First-principles data

Calculations on monoclinic InGa5P2As4 [Pm, no. 6] ((001) plane strained biaxially by -1.2%) with PET-OMAD-S (machine-learned potential) yield an energy relative to the unstrained structure of 2.917 meV atom⁻¹ and a mean in-plane normal stress in the tension-positive convention of -1.778 GPa. With rev-vdW-DF2, we obtain for Ge2Bi2S5 [P-3m1] (+1.2% biaxial strain in the (0001) plane) a median ħω of optical transitions of 2.624 eV, an energy relative to the unstrained structure of 1.980 meV atom⁻¹ and a mean in-plane normal stress in the tension-positive convention of 1.213 GPa.